Computed values

Formula	Symmetry	Case	Functional	Result	experimental value
Mn5HgSe3Te3	P3m1	-	SevenNet-l3i5 (machine-learned potential)	lowest optical phonon at the zone centre (negative if imaginary) 17.04 cm⁻¹	-
TaNbPt$_{14}$	P$\bar{1}$, no. 2	-	r2SCAN+rVV10	density of states within about 0.4 eV of the Fermi level 0.753 states/eV per atom	-
PdPtLiZn	I4/mmm	-	PET-OMAD-S (machine-learned potential)	volume 13.1 Å³/atom	-
Cu$_{2}$CdGeSe$_{2}$Te$_{2}$	Fmm2, no. 42	-1.6% uniaxial strain along [100]	BEEF-vdW	density of states within about 0.2 eV of the Fermi level 0.082 states/eV per atom; energy relative to the unstrained cell 1.190 meV/atom; uniaxial stress, positive in tension -0.841 GPa	-
W4Cr3ReSn4	Amm2, No. 38	-	DFT-HSE06	formation energy 0.36 eV/atom	-
ScHfPd$_{4}$Si$_{2}$	Amm2, no. 38	-	DFT-r2SCAN	density of states within about 0.2 eV of the Fermi level 0.420 states/eV per atom; shear modulus (Hill average) 69.68 GPa; Young's modulus (Hill average) 183.8 GPa; Poisson's ratio (Hill average) 0.319; longitudinal speed of sound in a polycrystal 5.325 km/s; transverse speed of sound in a polycrystal 2.745 km/s	-
AuAlO$_{2}$	I$\bar{4}$2d, no. 122	-	r2SCAN+rVV10	formation energy -1.82 eV/atom	-
As$_{2}$Te$_{3}$	R$\bar{3}$c, no. 167	on the lattice of Sb2Te3	DFT-HSE06	calculated smallest direct gap 0.844 eV	unstrained As2Te3 (C2/m): band gap = 1.0 eV (298 K)
FeC4O4	Ibam	-	r2SCAN0	calculated smallest direct gap 4.242 eV	-
BiNiO$_{3}$	Imma, no. 74	-	WC	magnetic moment 0.10 μB/atom	-
K2TlPO4	Imm2	-	GW (G₀W₀@r2SCAN)	onset of strong absorption (10 per μm) 6.134 eV; reflectance at 589 nm 6.743 %; refractive index at 589 nm 1.702; extinction coefficient at 589 nm 0.000; refractive index at 193 nm 2.223; extinction coefficient at 193 nm 0.421	-
Mg2CdZnTe4	Cm	-1% uniaxial strain along [001]	GW (G₀W₀@PBEsol)	calculated band gap 2.29 eV	-
C$_{2}$H$_{3}$N	Cmc2$_{1}$, no. 36	at 3 GPa	mBEEF	calculated smallest direct gap 6.959 eV	-
La$_{2}$Ni$_{2}$SnSiP$_{2}$	P4mm, no. 99	-	DFT-PBEsol	lowest optical phonon at the zone centre (negative if imaginary) 54.37 cm⁻¹	-
BaMg$_{2}$AsBi	Cm, no. 8	Cm order with 61% unlike pairs	PET-OMat-S (machine-learned potential)	bulk modulus 36 GPa	-
Sr3In2O4Te2	R-3m	at 4.5 GPa	rVV10	volume 19.4 Å³/atom	-
Ti$_{3}$MoAl$_{2}$	P4/mmm, no. 123	-	DFT-r2SCAN	volume 16.1 Å³/atom	-
NbRuCo$_{4}$	F$\bar{4}$3m, no. 216	-	DFT (LDA)	density of states within about 0.2 eV of the Fermi level 1.685 states/eV per atom; spin polarisation near the Fermi level -35.67 %; largest spin moment on one atom 0.675 μB	-
LiH$_{3}$N$_{3}$C$_{3}$Se$_{3}$Cl	R3m, no. 160	-	TASK	calculated band gap 1.69 eV	-
CuAl$_{3}$As$_{2}$S$_{2}$	P$\bar{4}$m2, no. 115	-	DFT-r2SCAN	elastic constant C13 62.54 GPa; elastic constant C33 111.7 GPa; elastic constant C44 50.17 GPa; Poisson's ratio (Hill average) 0.289; longitudinal speed of sound in a polycrystal 6.095 km/s; transverse speed of sound in a polycrystal 3.318 km/s	-
LiSeAsTe	Cm	-	optPBE-vdW	volume 25.1 Å³/atom	-
CuCo$_{2}$Al$_{3}$	I4/mmm, no. 139	-	rev-vdW-DF2	density of states within about 0.4 eV of the Fermi level 0.503 states/eV per atom	-
Ta$_{3}$Sb$_{4}$	I4/mmm, no. 139	-	DFT-r2SCAN	calculated band gap 0.00 eV	-
La$_{2}$Pt$_{3}$In$_{3}$	Amm2, no. 38	-	optB88-vdW	volume 23.6 Å³/atom	-